Simulation summary

GW (G₀W₀@r2SCAN) run on rhombohedral Pb₂S₅Zn₃ (space group R3m, no. 160), at 4.5 GPa finished: computed smallest valence-to-conduction band gap at the same k-point = 1.618 eV
DSH run on tetragonal CO₂ (space group P4₂/mnm, no. 136), at 4 GPa finished: computed smallest valence-to-conduction band gap at the same k-point = 12.26 eV
RS-DDH run on RbKZnTe (space group F-43m) finished: computed smallest valence-to-conduction band gap at the same k-point = 2.469 eV
QSGW run on Hf2Ni2GaBi (space group P-4m2), on the lattice of Hf2Pt2GaBi finished: computed smallest valence-to-conduction band gap at the same k-point = 0.292 eV
LMBJ run on tetragonal CdSnTe₄Zn₂ (space group I4̄, no. 82), -0.75% biaxial strain in the (001) plane finished: computed smallest valence-to-conduction band gap at the same k-point = 1.737 eV
HSE run on monoclinic Ca₂N₃Nb (space group C2/c, no. 15), -1% biaxial strain in the (010) plane finished: computed smallest valence-to-conduction band gap at the same k-point = 3.479 eV
GW (G₀W₀@LDA) run on rorisite (CaClF) (space group P4/nmm, no. 129) finished: computed smallest valence-to-conduction band gap at the same k-point = 8.951 eV
HSE run on rhombohedral Pb₃Se₃Te₄Zn₄ (space group R3m, no. 160), on the lattice of Zn4Hg3Se3Te4 finished: computed smallest valence-to-conduction band gap at the same k-point = 1.296 eV
r²SCAN run on monoclinic CoSnTe (space group P2₁/c, no. 14) (remark: doubtful: the gap is so narrow that the bands may be crossed or inverted) finished: computed smallest valence-to-conduction band gap at the same k-point = 0.289 eV
TPSS run on Ti2Fe2Ir2AlGa (space group P-4m2) finished: computed smallest valence-to-conduction band gap at the same k-point = 0.213 eV
r2SCAN+rVV10 run on rhombohedral Sb₂SnTe₄ (space group R3̄m, no. 166) finished: computed smallest valence-to-conduction band gap at the same k-point = 0.370 eV
HLE17 run on trigonal ordered Ba₁.₅Ca₀.₅GeO₄ (space group P3̄m1, no. 164) finished: computed smallest valence-to-conduction band gap at the same k-point = 5.401 eV